DFT results

* GdBi3V4O16 (space group C222): r²SCAN energy above hull 2 meV/atom, cohesive energy 5.52 eV/atom, density 6.07 g/cm³, formation energy with spin-orbit coupling -2.326 eV/atom
* AuAsTeO6 (space group P-31c): r²SCAN permittivity at 633 nm (ε1) 4.4, permittivity at 633 nm (ε2) 1.5